{"formula": "bare (10-10) surface of AlN", "case": "etch step (*F)(*NH)AlF2 → the surface without it + AlF3(g) (AlF3 leaving; once the site has reacted with 3 HF), 0.93 nm² supercell", "xc": "r2SCAN+rVV10", "highest occupied level of the slab (after the step, with any gaseous product gone, relative to vacuum) [eV]": -5.66, "lowest unoccupied level of the slab (after the step, with any gaseous product gone, relative to vacuum) [eV]": -2.60, "change in the cell's outward dipole (after the step, with any gaseous product gone, from the surface before the step) [e Å]": 0.52}
{"formula": "a-SiO2 (4.1 OH/nm²)", "case": "reaction O-H* + O-Ta(NtBu)(NMe2)2* → (O)2Ta(NtBu)(NMe2)* + HNMe2 (later ligand exchange; following O-H* + Ta(NtBu)(NMe2)3 → O-Ta(NtBu)(NMe2)2* + HNMe2; the grafted Ta is bonded to one O of the surface), 1.45 nm² surface cell", "xc": "r2SCAN+rVV10", "remark": "may be largely strain; one patch of a glass that a learned potential made", "highest occupied level of the slab (after the step, with any gaseous product gone, relative to vacuum) [eV]": -5.97, "lowest unoccupied level of the slab (after the step, with any gaseous product gone, relative to vacuum) [eV]": -1.63, "change in the cell's outward dipole (after the step, with any gaseous product gone, from the surface before the step) [e Å]": -0.23}
{"formula": "(100) surface of Si0.5Ge0.5 in the 2×1 reconstruction with one H at each end of every dimer", "case": "etch step (*Ge)(*GeH)(*Si)SiH + H2O2(g) → (*GeH)(*Si)SiH(OH) + *Ge(OH) (H2O2 breaking the Si-Ge back bond), reactant geometry at Si: r(Si–H) = 1.49, r(Si–Si) = 2.36, r(Si–Ge) = 2.40 and 2.45 Å, scissile bond 2.40 Å, A_cell = 1.22 nm²", "xc": "r2SCAN+rVV10", "remark": "its k-points omit Γ, so the gap may be too wide; one random arrangement of the alloy", "highest occupied level of the slab (before the step, relative to vacuum) [eV]": -5.06, "lowest unoccupied level of the slab (before the step, relative to vacuum) [eV]": -3.38, "highest occupied level of the slab (after the step, with any gaseous product gone, relative to vacuum) [eV]": -4.96, "lowest unoccupied level of the slab (after the step, with any gaseous product gone, relative to vacuum) [eV]": -3.14}
{"formula": "β-Si3N4(0001) surface with 6.0 NH2/nm² and 6.0 NH/nm²", "case": "reaction N-SiH2Cl* + N → N-SiHCl* + NH (hydrogen abstraction by a radical; following N-H* + SiH2Cl2 → N-SiH2Cl* + HCl; the grafted Si is bonded to one NH of the surface), 1.50 nm² surface cell", "xc": "r2SCAN+rVV10", "highest occupied level of the slab (before the step, relative to vacuum) [eV]": -4.70, "lowest unoccupied level of the slab (before the step, relative to vacuum) [eV]": -0.74, "change in the cell's outward dipole (at the transition state, from the surface before the step) [e Å]": -0.11}
{"formula": "Si(100)-(2×1):H with one H per dimer atom", "case": "etch step (*Si)2(*SiH)SnH + H2O2(g) → (*Si)(*SiH)SnH(OH) + *Si(OH) (H2O2 breaking the Sn-Si back bond; Sn in place of the reacting Si atom), 1.18 nm² supercell", "xc": "r2SCAN+rVV10", "remark": "its k-points omit Γ, so the gap may be too wide", "highest occupied level of the slab (before the step, relative to vacuum) [eV]": -5.16, "lowest unoccupied level of the slab (before the step, relative to vacuum) [eV]": -3.50}
{"formula": "α-Al2O3 (1-102) surface without adsorbates", "case": "etch step SF4(g) → F (on 1 Al) + SF3 (on 1 O) (SF4 breaking its S-F bond), 1.22 nm² supercell", "xc": "r2SCAN+rVV10", "highest occupied level of the slab (before the step, relative to vacuum) [eV]": -6.57, "lowest unoccupied level of the slab (before the step, relative to vacuum) [eV]": -1.81, "change in the cell's outward dipole (with the products adsorbed, from the surface before the step) [e Å]": -0.27}